TaNi6Sn in P4/mmm, -1% biaxial strain parallel to (110) | r²SCAN | mean atomic volume: 12.1 Å^3/atom
NbAgCo3Ni in R3m | r²SCAN | DOS near EF (about ±0.4 eV): 0.806 states/eV per atom | spin polarization P close to the Fermi level: -36.32 % | largest local magnetic moment (spin contribution): 1.658 μB